{"compound": "Sc5Ga2Te", "space_group": "Fmmm", "system": "Si substituting for Ga, 1 in 8", "method": "GGA-PBEsol", "average DOS within approximately ±0.4 eV of the Fermi level [states/eV per atom]": 1.197}
{"compound": "Au-Ag compound AuAg5", "space_group": "P4/mmm", "system": "(101) facet, 11.2-Å-thick slab", "method": "GGA-PBEsol", "work function [eV]": 4.4}